{"compound": "Fe13Co3", "space_group": "P4/mmm", "method": "DFT (r2SCAN)", "surface energy of the lowest termination of the easiest face [J/m²]": 2.55, "work function of the lowest termination of the easiest face [eV]": 4.93}